{"formula": "MgHgZn2S4", "sg": "I-42m, #121", "case": "substitutional Sb impurity at the S site, 1/16 substitution", "xc": "r2SCAN", "lattice constant a [Å]": 5.547, "lattice constant c [Å]": 11.58, "mean distance from the doped site to its 4 nearest neighbours [Å]": 2.645, "change in volume per atom [%]": 2.267}
{"formula": "BaPd2InAl", "sg": "Cmme, #67", "xc": "r2SCAN", "lattice constant a [Å]": 6.547, "lattice constant b [Å]": 6.551, "lattice constant c [Å]": 10.65}